Computed values

With r2SCAN, we obtain for Ag$_{5}$Ba$_{2}$S$_{6}$Y [C2/m, no. 12] an energy separation between the two highest valence bands of 0.31 eV.

With r²SCAN+rVV10, we obtain for TlAg3HfTe4 [P-43m] an energy separation between the two highest valence bands of 0.00 eV.

With r²SCAN+rVV10, we obtain for C$_{4}$H$_{14}$N$_{2}$O$_{6}$S$_{2}$Zn [C2/c, no. 15] an energy separation between the two highest valence bands of 0.00 eV.

Calculations on PbRb$_{2}$Te$_{6}$Th$_{2}$ [C2/m, no. 12] with r²SCAN+rVV10 yield an energy separation between the two highest valence bands of 0.12 eV.

With r²SCAN+rVV10, we obtain for DyNa$_{4}$Sc$_{3}$Te$_{8}$ [R-3m, no. 166] an energy separation between the two highest valence bands of 0.00 eV.

Calculations on C8H6O5Zn [C2/c] with r²SCAN+rVV10 yield an energy separation between the two highest valence bands of 0.26 eV.

Calculations on Br$_{3}$La$_{5}$O$_{10}$Se$_{2}$ [C2/m, no. 12] with r2SCAN yield an energy separation between the two highest valence bands of 0.02 eV.

Calculations on BaSeTe [C2, no. 5] with r²SCAN+rVV10 yield an energy separation between the two highest valence bands of 0.19 eV.